We ran PBEsol on polar orthorhombic ZrO2 (space group 29) with cation-site Gd at 6.25% and compensating O vacancies on 1.56% of the O sublattice ((001)-oriented film, ε = 0% (biaxial), one Zr30Gd2O63 special quasirandom structure, monodomain, x1 along the long cell axis, x3 along P referenced to fluorite) (remark: not checked against measurements) and found that its elastic constant C11 is 344 GPa, its elastic constant C22 is 366 GPa, its elastic constant C33 is 369 GPa, its elastic constant C23 is 131 GPa, its elastic constant C13 is 118 GPa and its elastic constant C12 is 145 GPa.
When La- and H-doped o-ZrO2 (Pca2₁), La on 6.25% of cation sites and H on 3.12% of anion sites (unstressed, one Zr30La2O62H2 special quasi-random structure, single-domain, long axis labelled 1, positive 3 along the polarization relative to the fluorite parent phase) is calculated with PBEsol (remark: not checked against measurements), the elastic constant C11 is 334 GPa, the elastic constant C22 is 351 GPa, the elastic constant C33 is 342 GPa, the elastic constant C23 is 122 GPa, the elastic constant C13 is 106 GPa and the elastic constant C12 is 136 GPa.
We ran LDA on ferroelectric Pca21-phase Hf0.5Zr0.5O2 with uncompensated V_O (3.12% of O sites) ((001)-oriented film, ε = 0% (biaxial), one Hf16Zr16O62 special quasirandom structure, monodomain, x1 along the long cell axis, x3 along P referenced to fluorite) (remark: not checked against measurements) and found that its elastic constant C11 is 406 GPa, its elastic constant C22 is 387 GPa, its elastic constant C33 is 343 GPa, its elastic constant C23 is 128 GPa, its elastic constant C13 is 129 GPa and its elastic constant C12 is 171 GPa.
When wz-AlN with O impurities on 6.25% of anion lattice sites, compensated by vacancies on 2.08% of cation lattice sites ((0001) film at +3% biaxial strain, Al47N45O3 cell, single domain) is calculated with r²SCAN+rVV10 (remark: not checked against measurements), the elastic constant C11 is 339 GPa, the elastic constant C12 is 95 GPa, the elastic constant C13 is 105 GPa, the elastic constant C33 is 276 GPa and the elastic constant C44 is 127 GPa.
When w-ZnO:Cd with Cd at 25% of cation sites ((0001) film, εxx = εyy = +3%, single SQS cell (Zn36Cd12O48), single ferroelectric domain) is calculated with PBEsol (remark: not checked against measurements; the gap is narrow, which makes responses unsure), the elastic constant C11 is 173 GPa, the elastic constant C12 is 103 GPa, the elastic constant C13 is 95 GPa, the elastic constant C33 is 130 GPa and the elastic constant C44 is 35 GPa.
We ran r2SCAN on wurtzite ZnO co-doped with Na (4.17% of cation sites) and Y (4.17% of cation sites) (zero stress, one Zn44Na2Y2O48 special quasirandom structure (SQS), single-domain) (remark: not checked against measurements) and found that its elastic constant C11 is 194 GPa, its elastic constant C12 is 122 GPa, its elastic constant C13 is 108 GPa, its elastic constant C33 is 185 GPa and its elastic constant C44 is 36 GPa.
We ran r²SCAN+rVV10 on polar orthorhombic Hf0.5Zr0.5O2 (space group 29) with cation-site Lu at 12.5% and compensating O vacancies on 3.12% of the O sublattice (unstressed, one Hf14Zr14Lu4O62 special quasi-random structure, single-domain, long axis labelled 1, positive 3 along the polarization relative to the fluorite parent phase) (remark: not checked against measurements) and found that its elastic constant C11 is 346 GPa, its elastic constant C22 is 388 GPa, its elastic constant C33 is 393 GPa, its elastic constant C23 is 134 GPa, its elastic constant C13 is 118 GPa and its elastic constant C12 is 148 GPa.
We ran PBEsol on wurtzite AlN with Mg on 25% of the cation sites and Ta on 12.5% of the cation sites (stress-free, one quasi-random Al30Mg12Ta6N48 cell, single domain) (remark: not checked against measurements) and found that its elastic constant C11 is 286 GPa, its elastic constant C12 is 126 GPa, its elastic constant C13 is 110 GPa, its elastic constant C33 is 210 GPa and its elastic constant C44 is 86 GPa.
We ran LDA on Pca2₁ HfO2 with 6.25% Ti on the cation sites ((111)-oriented film, ε = 0% (biaxial), one Hf30Ti2O64 special quasirandom structure, monodomain, x1 along the long cell axis, x3 along P referenced to fluorite) (remark: not checked against measurements) and found that its elastic constant C11 is 417 GPa, its elastic constant C22 is 414 GPa, its elastic constant C33 is 399 GPa, its elastic constant C23 is 137 GPa, its elastic constant C13 is 127 GPa and its elastic constant C12 is 165 GPa.
We ran r²SCAN+rVV10 on wurtzite ZnO with Sr on 33.3% of the cation sites (stress-free, one quasi-random Zn32Sr16O48 cell, single domain) (remark: not checked against measurements; linear only in small strains) and found that its elastic constant C11 is 101 GPa, its elastic constant C12 is 70 GPa, its elastic constant C13 is 73 GPa, its elastic constant C33 is 114 GPa and its elastic constant C44 is 17 GPa.
We ran r2SCAN on polar orthorhombic Hf0.5Zr0.5O2 (space group 29) with cation-site Ba at 6.25% and compensating O vacancies on 3.12% of the O sublattice ((001)-oriented film, ε = +2% (biaxial), one Hf15Zr15Ba2O62 special quasirandom structure, monodomain, x1 along the long cell axis, x3 along P referenced to fluorite) (remark: not checked against measurements) and found that its elastic constant C11 is 164 GPa, its elastic constant C22 is 284 GPa, its elastic constant C33 is 306 GPa, its elastic constant C23 is 80 GPa, its elastic constant C13 is 41 GPa and its elastic constant C12 is 27 GPa.
We ran r2SCAN on Nb- and N-doped o-HfO2 (Pca2₁), Nb on 6.25% of cation sites and N on 3.12% of anion sites (unstressed, one Hf30Nb2O62N2 special quasi-random structure, single-domain, long axis labelled 1, positive 3 along the polarization relative to the fluorite parent phase) (remark: not checked against measurements) and found that its elastic constant C11 is 370 GPa, its elastic constant C22 is 413 GPa, its elastic constant C33 is 414 GPa, its elastic constant C23 is 133 GPa, its elastic constant C13 is 105 GPa and its elastic constant C12 is 136 GPa.
When polar orthorhombic (Pca21) ZrO2 with Y on 6.25% of the cation sites and Ta on 6.25% of the cation sites ((001) film at 0% biaxial strain, one quasi-random Zr28Y2Ta2O64 cell, single domain, axis 1 the long one and 3 along the polarization as counted from fluorite) is calculated with r2SCAN (remark: not checked against measurements), the elastic constant C11 is 340 GPa, the elastic constant C22 is 381 GPa, the elastic constant C33 is 373 GPa, the elastic constant C23 is 125 GPa, the elastic constant C13 is 100 GPa and the elastic constant C12 is 131 GPa.
We ran r2SCAN on wurtzite-type Al0.67Sc0.33N containing 4.17 at.% substitutional phosphorus on an anion basis (zero stress, one Al32Sc16P2N46 special quasirandom structure (SQS), single-domain) (remark: not checked against measurements) and found that its elastic constant C11 is 300 GPa, its elastic constant C12 is 144 GPa, its elastic constant C13 is 118 GPa, its elastic constant C33 is 234 GPa and its elastic constant C44 is 95 GPa.
When Pca2₁ ZrO2 with Lu on 12.5% and Ta on 12.5% of the cation sites (unstressed, one Zr24Lu4Ta4O64 special quasi-random structure, single-domain, long axis labelled 1, positive 3 along the polarization relative to the fluorite parent phase) is calculated with r2SCAN (remark: not checked against measurements), the elastic constant C11 is 321 GPa, the elastic constant C22 is 374 GPa, the elastic constant C33 is 365 GPa, the elastic constant C23 is 121 GPa, the elastic constant C13 is 91 GPa and the elastic constant C12 is 122 GPa.
When polar orthorhombic (Pca21) HfO2 with In on 6.25% of the cation sites and compensating vacancies on 1.56% of the O sites ((001) film at +2% biaxial strain, one quasi-random Hf30In2O63 cell, single domain, axis 1 the long one and 3 along the polarization as counted from fluorite) is calculated with r²SCAN+rVV10 (remark: not checked against measurements), the elastic constant C11 is 271 GPa, the elastic constant C22 is 376 GPa, the elastic constant C33 is 369 GPa, the elastic constant C23 is 115 GPa, the elastic constant C13 is 80 GPa and the elastic constant C12 is 88 GPa.
We ran LDA on wurtzite AlN with Be on 18.8% of the cation sites and compensating vacancies on 6.25% of the N sites (stress-free, one quasi-random Al39Be9N45 cell, single domain) (remark: not checked against measurements) and found that its elastic constant C11 is 336 GPa, its elastic constant C12 is 130 GPa, its elastic constant C13 is 107 GPa, its elastic constant C33 is 312 GPa and its elastic constant C44 is 99 GPa.
We ran r2SCAN on wurtzite AlN with Zn on 4.17% of the cation sites and Zr on 4.17% of the cation sites (stress-free, one quasi-random Al44Zn2Zr2N48 cell, single domain) (remark: not checked against measurements) and found that its elastic constant C11 is 380 GPa, its elastic constant C12 is 139 GPa, its elastic constant C13 is 111 GPa, its elastic constant C33 is 351 GPa and its elastic constant C44 is 114 GPa.
When Pca2₁ HfO2 with 12.5% Ce on the cation sites ((111)-oriented film, ε = -2% (biaxial), one Hf28Ce4O64 special quasirandom structure, monodomain, x1 along the long cell axis, x3 along P referenced to fluorite) is calculated with PBEsol (remark: not checked against measurements), the elastic constant C11 is 396 GPa, the elastic constant C22 is 397 GPa, the elastic constant C33 is 387 GPa, the elastic constant C23 is 148 GPa, the elastic constant C13 is 144 GPa and the elastic constant C12 is 170 GPa.
When polar orthorhombic (Pca21) Hf0.5Zr0.5O2 with Ca on 3.12% of the cation sites and compensating vacancies on 1.56% of the O sites ((111) film at -2% biaxial strain, one quasi-random Zr16Hf15CaO63 cell, single domain, axis 1 the long one and 3 along the polarization as counted from fluorite) is calculated with PBEsol (remark: not checked against measurements), the elastic constant C11 is 403 GPa, the elastic constant C22 is 387 GPa, the elastic constant C33 is 375 GPa, the elastic constant C23 is 135 GPa, the elastic constant C13 is 138 GPa and the elastic constant C12 is 171 GPa.
We ran r²SCAN+rVV10 on wurtzite GaN with Zn on 8.33% of the cation sites and Ti on 8.33% of the cation sites ((0001) film at +2% biaxial strain, one quasi-random Ga40Zn4Ti4N48 cell, single domain) (remark: not checked against measurements) and found that its elastic constant C11 is 308 GPa, its elastic constant C12 is 112 GPa, its elastic constant C13 is 98 GPa, its elastic constant C33 is 315 GPa and its elastic constant C44 is 91 GPa.
When wurtzite AlN co-doped with Ca (8.33% of cation sites) and Ti (8.33% of cation sites) ((0001) film, εxx = εyy = -1%, single SQS cell (Al40Ca4Ti4N48), single ferroelectric domain) is calculated with r2SCAN (remark: not checked against measurements), the elastic constant C11 is 351 GPa, the elastic constant C12 is 149 GPa, the elastic constant C13 is 118 GPa, the elastic constant C33 is 322 GPa and the elastic constant C44 is 98 GPa.
When polar orthorhombic ZrO2 (space group 29) with cation-site Er at 18.8% and compensating O vacancies on 4.69% of the O sublattice (unstressed, one Zr26Er6O61 special quasi-random structure, single-domain, long axis labelled 1, positive 3 along the polarization relative to the fluorite parent phase) is calculated with HSE06 (remark: not checked against measurements; the polar phase is strongly distorted; a more distorted form of the stress-free polar phase is lower), the elastic constant C11 is 299 GPa, the elastic constant C22 is 379 GPa, the elastic constant C33 is 384 GPa, the elastic constant C23 is 126 GPa, the elastic constant C13 is 91 GPa and the elastic constant C12 is 116 GPa.
When wurtzite GaN co-doped with Ca (12.5% of cation sites) and Hf (12.5% of cation sites) (zero stress, one Ga36Ca6Hf6N48 special quasirandom structure (SQS), single-domain) is calculated with r2SCAN (remark: not checked against measurements), the elastic constant C11 is 269 GPa, the elastic constant C12 is 128 GPa, the elastic constant C13 is 107 GPa, the elastic constant C33 is 249 GPa and the elastic constant C44 is 74 GPa.